Task: estimate the GGA-PBEsol result for CuAg3Br8 (space group R-3m, rhombohedral) (external pressure of 4 GPa).
Answer: volume 22.7 Å³/atom

Q: What does r²SCAN-L give for SbNO (space group I2_12_12_1, orthorhombic)?
A: The volume is 19.6 Å³/atom.

Task: estimate the r²SCAN+rVV10 result for HfWSSe2Te (space group P3m1, trigonal).
Answer: volume 23.3 Å³/atom

Q: What does WC give for CuNa5N2 (space group I4/mmm, tetragonal) (+1% uniaxial deformation along [001])?
A: The volume is 23.2 Å³/atom.

Q: What does r2SCAN meta-GGA give for B4Al3Sb4As3 (space group Imm2, orthorhombic)?
A: The volume is 20.3 Å³/atom.

Task: estimate the r2SCAN meta-GGA result for Pt6TaHf2Sc3 (space group Cmmm, orthorhombic).
Answer: volume 17.8 Å³/atom

Task: estimate the rMS-RPBEl result for Al5Co2Ti (space group P2/m, monoclinic).
Answer: volume 14.0 Å³/atom

Q: What does HSE06 hybrid DFT give for CdRb2GeSe4 (space group I-4, tetragonal)?
A: The volume is 33.0 Å³/atom.